First-principles data

Calculations on Y3HfRh4 (P4/mmm) with r2SCAN meta-GGA yield an average QTAIM charge of Y of 1.61 e, an average QTAIM charge of Hf of 1.68 e and an average QTAIM charge of Rh of -1.62 e.
With r2SCAN meta-GGA, we obtain for tetragonal La2Rh5As2 (P4/mmm) an average QTAIM charge of La of 1.55 e, an average QTAIM charge of Rh of -0.53 e and an average QTAIM charge of As of -0.23 e.
Calculations on tetragonal La2NiRuB2N2 (P-4m2) with r2SCAN meta-GGA yield an ε″ (interband, 3 eV) of 9.8 and an ε″ (interband, 5 eV) of 5.6.
With r2SCAN meta-GGA, we obtain for RbH5 (C2/m) an electron DOS effective mass of 1.3 m_e, an effective DOS N_c (T = 300 K) of 3.7e+19 per cm³, an E_CB2 − E_CB1 of 2.12 eV, an effective mass (holes) of 1.1 m_e, a density of states effective mass of holes of 2.7 m_e and a N_v at 300 K of 1.1e+20 per cm³.
With r2SCAN meta-GGA, we obtain for monoclinic RbEuW2O8 (C2/c) an effective mass of electrons at an angle of 8° to the normal of the (100) plane of 6.9 m_e and an electron effective mass along the b axis of 30 m_e.
Calculations on rhombohedral Tl4Sm3ErS8 (R-3m) with r²SCAN+rVV10 yield a minimum erbium–sulfur bond distance d_min of 2.74 Å, a minimum samarium–sulfur bond distance d_min of 2.79 Å and a minimum thallium–sulfur bond distance d_min of 3.20 Å.
With r2SCAN meta-GGA, we obtain for trigonal AgTaWO6 (P-31c) an E above hull of 73 meV/atom, a cohesive energy (E_coh) of 6.18 eV per atom, a volumetric mass density of 7.92 g/cm3 and a spin-orbit-corrected formation energy per atom of -2.193 eV per atom.
With r2SCAN meta-GGA, we obtain for triclinic AgAlSi3O8 (P-1) a bulk/shear modulus ratio of 2.78, a longitudinal wave speed c_L of 5.88 km s⁻¹, a transverse elastic wave velocity v_t of 2.90 km s⁻¹, an average elastic wave velocity v_m of 3.25 km s⁻¹, a Debye temperature θ_D of 411 K and a minimum lattice contribution to the thermal conductivity of 1.2 W/(m·K).